Simulation summary

| Formula | Symmetry | Case | Functional | Remark | Result |
|---|---|---|---|---|---|
| charge-compensated B-doped tetragonal Hf₀.₅Zr₀.₅O₂ (P42/nmc) with B on 12.5% of cation sites and vacancies on 3.12% of O sites | - | fully relaxed, single Hf₁₄Zr₁₄B₄O₆₂ SQS | r2SCAN+rVV10 | the tetragonal cell is distorted, and is tetragonal only on average; the cell is held, and may deform if free | effective IR-active phonon frequency 277 1/cm |
| NiI2 adsorbed on Ni(111) | - | - | optB88-vdW//rev-vdW-DF2 | the same calculation in rev-vdW-DF2 missed its lab check on binding energies | free energy of adsorption with harmonic vibrational contributions at 200 °C and 10 Pa -2.68 eV; free energy of adsorption with harmonic vibrational contributions at 300 °C and 10 Pa -2.41 eV; free energy of adsorption with harmonic vibrational contributions at 400 °C and 10 Pa -2.14 eV |
| Ir(111), with a quarter layer of O in fcc hollows (2×2) | - | C atom (in C2H5; bonded to 3 H and C) of reacted AlEt3 (split into C4H10Al (on Ir and O) and C2H5 (on O)), coverage 0.98 per nm² | r2SCAN ΔSCF on r2SCAN+rVV10 geometries | its lab check passed, but had no case like this; other products may be lower | C 1s core-level binding energy relative to E_F (calibrated against one experimental peak) 284.05 eV |
| the reaction Rh(MeCp)* + O* → Rh* + cyclo[C(CH3)(O)CHCHCHCH]* on Rh(211) | - | - | harmonic transition-state theory on optB88-vdW//rev-vdW-DF2 | the same calculation in rev-vdW-DF2 missed its lab check on barriers; the saddle is only one stage's, and another may be higher; a much lower path may exist; DFT didn't follow the whole path | 200 °C forward rate constant per site at unit coverages, log10(k/s⁻¹) -9.5; 300 °C forward rate constant per site at unit coverages, log10(k/s⁻¹) -5.6; 400 °C forward rate constant per site at unit coverages, log10(k/s⁻¹) -2.8; log10 of the reverse rate constant in s⁻¹ at 300 °C, per site at unit coverages 4.5 |
| a-GaZnO (Ga:Zn = 5:1) | - | Ga atom (bonded to 4 O; to 5 O without the defect; 2.20 Å from the defect) at an O vacancy holding one H (charge +1; as H on metal; the missing O was bonded to 3 Ga; nearest metals Ga at 1.7 Å, Ga at 1.8 Å, Ga at 2.2 Å, Ga at 3.5 Å and Ga at 3.5 Å) | r²SCAN | not checked against measurements; a learned potential made the glass; without the cell's charged background, about 0.2 eV higher per unit of positive charge; with the core hole its sign may differ | Ga 1s BE shift (initial state only) vs. mean Ga BE of the defect-free film 0.67 eV; initial-state gallium 1s core-electron binding energy minus that of the same atom without the defect 0.15 eV |
| Si₂₈B₂₄N₅₄C₈H₁₀ model of amorphous SiBCN with 8 at.% hydrogen | - | reaction B-C + HF → B-F + H-C of one molecule with one B-C bond, at one 1.59 Å bond picked for a low transition state, with the attacked B bonded to 2 N and 1 C, and the leaving C to 3 B and 1 Si at angles of 99°, 116° and 126° to the bond, before the molecule comes | r2SCAN+rVV10 | the glass is a bond-switching model | net Bader charge of the boron atom under attack 2.14 e; Bader charge on the leaving C atom -2.58 e |
| transition state for diffusion of H into the Si-terminated MnP-type RhSi(011) surface | - | axes b < a < c, 1.3 H atoms/nm², between its most stable site up to 2.15 Å deep and that 2.15 to 4.3 Å deep | rev-vdW-DF2 | - | H z-coordinate relative to the top atoms of the clean slab (positive towards vacuum) -3.18 Å; distance between H and the closest Rh atom 1.67 Å; distance between H and the closest Si atom 1.73 Å; QTAIM charge of H -0.30 e |
| alpha-quartz GeO₂ | P3₁21 | Ruᵢ defect | HSE | a lower state may be missing; a charge may not be stable; this method missed its lab check on levels | zero-phonon energy for hole capture at a centre of charge +1 3.63 eV; lattice reorganization energy λ (h⁺ capture, initial q = +1) 3.23 eV |
| HfO₂:Ti (Pca2₁, Ti on 6.25% of cation sites) | - | Hf₃₀Ti₂O₆₄ SQS (one configuration), (111) film strained biaxially by +3%, collective polarization reversal, anions crossing the cation planes, Pbcm-mediated | r2SCAN+rVV10 | - | average anion displacement relative to the cations 0.831 Å; effective charge of an anion over its travel -2.04 e |
| gas-phase dissociative electron attachment e⁻ + MoO2(OEt) → MoO2 + OEt⁻ | - | - | ωB97M-V//ωB97X-D3(BJ) | not checked against measurements | E_th (thermochemical, 0 K) 2.84 eV |
| Σ41 (910)[001] symmetric tilt grain boundary in bcc Mo | - | - | GGA-PBEsol | the same calculation in r2SCAN missed its lab check; may depend on the cell's size | excess energy of the grain boundary per unit area 1.530 J m⁻² |
| rocksalt-structured MgO | - | (001) film coherently strained to TiN, space group I4/mmm | HSE06 on r2SCAN+rVV10 geometries | not checked against measurements; functionals give different space groups | computed E_gap 6.51 eV |
| elementary step cyclo[CCCHCHCH]_ads → CHCHCHCC_ads at the Ni/Si-terminated NiSi(111) surface | - | - | rev-vdW-DF2 | not checked against measurements | reaction energy relative to isolated adsorbed species, without coadsorbate interactions 0.70 eV |
| cubic InP | F4̄3m | Va(In) defect, charge 0, spin 1/2, about Cs symmetry, nucleus: In with 3 P at 2.59 to 2.60 Å, with the most spin | DD-PBE0 on HSE06 geometries | a lower, rearranged state exists; the state is in doubt; the isotropic part lacks core polarization | isotropic part of the ¹¹⁵In hyperfine interaction 3546 MHz; ¹¹⁵In dipolar hyperfine coupling T (A∥ = A_iso + 2T) 81.9 MHz |
| dried amorphous SiO₂ surface with strained, exposed Si and a free OH density of 1.4 nm⁻² | - | C atom (in C2H6N; bonded to 3 H and N; one of 2 alike) of reacted Ta(NMe2)5 (split into C8H24N4Ta (on O) and C2H6N (on Si)), coverage = 0.69/nm2 | PBEsol ΔSCF on r2SCAN+rVV10 geometries | its lab check passed, but had no case like this; one small patch, and a learned potential made the glass; the surface is metastable, as it has a lower form; other products may be lower | carbon 1s ionisation energy referred to the adsorbate-free surface's vacuum level after calibration against a single measured line 291.51 eV |
| bare TiN(100) slab | - | reaction Ru(chd)(CO)3 → Ru(chd)(CO)2* + CO* (Ru(chd)(CO)3 = tricarbonyl(1,3-cyclohexadiene)ruthenium) at a full inhibitor layer of acetic acid (bound by AcOH → C2H3O2* + ½ H2; 5.6 per nm²), less one molecule per cell,, 1.78 nm² periodic slab, gas held at 10 Pa | transition-state theory on rev-vdW-DF2//r2SCAN+rVV10 | not checked against measurements; from a constrained structure, not a true saddle; its electronic state is in doubt; the product can fall back, so it assumes a further step that takes 1 s; with estimated vibrations | log10 of the net rate per site in s⁻¹ at 150 °C, for this reaction in the absence of competing ones -14.7; log10 of the net rate per site in s⁻¹ at 250 °C, for this reaction in the absence of competing ones -14.8; log10 of the net rate per site in s⁻¹ at 350 °C, for this reaction in the absence of competing ones -14.9 |